magnesium aluminium oxide (MgAl₂O₄) (space group Fd3̄m), (111) cleavage, spinel structure by DFT (r2SCAN) (remark: this method missed its lab check; may depend on the slab's thickness; leaves out plastic flow and lattice trapping) -> minimum Griffith mode-I fracture toughness over crack-front directions 1.31 MPa m^0.5, ideally brittle (Griffith) mode I toughness, maximised over crack front orientation 1.33 MPa m^0.5